Computed values

monoclinic Cu2GeS3 in Cc (+1.5% biaxial strain in the (001) plane) was studied in HISS, where its volume equals 19 Å³ per atom.
ordered In0.75Al0.25 in Cmmm was studied in vdW-DF-cx, where its volume equals 24 Å³ per atom.